DFT results

When CaCdC2O6 [R-3] is calculated with GGA-PBE (remark: doubtful: it includes the strain energy of another functional's geometry), the ΔE_mix vs. R-3c CaCO3 and R-3c CdCO3 is -0.808 meV/atom.